| compound | system | method | remark | result |
|---|---|---|---|---|
| gas-phase ion-pair formation e⁻ + Ta(NtBu)F3 → Ta(NtBu)F2⁺ + F⁻ + e⁻ | - | r2SCAN-D4//ωB97X-D3(BJ) | not checked against measurements | reaction threshold energy from thermochemistry at 0 K 11.03 eV |
| amorphous indium gallium zinc oxide with an atomic ratio of In:Ga:Zn = 1:4:1 | O atom (neighbours Ga at 1.83 Å (which has 4 O), Ga at 1.92 Å (5 O), Ga at 1.98 Å (5 O)), defect-free, quenched sample 1 | HSE06 ΔSCF on r2SCAN geometries | not checked against measurements; a learned potential made the glass | O 1s XPS binding energy shift vs. the mean over O atoms in the defect-free film -0.30 eV |